Calculated properties

ordered Sn0.2Ge0.4Si0.4 [No. 44], +1.5% strain applied along the [100] axis | PET-OMat-S (machine-learned potential) | ΔE vs. the undeformed cell 1.699 meV/atom | uniaxial stress (tension positive) 1.463 GPa
Ca3Hg3As2Sb [P-62m] | GGA-PBEsol (remark: doubtful: the cell is unstable against strain in DFT) | bulk elastic modulus 51 GPa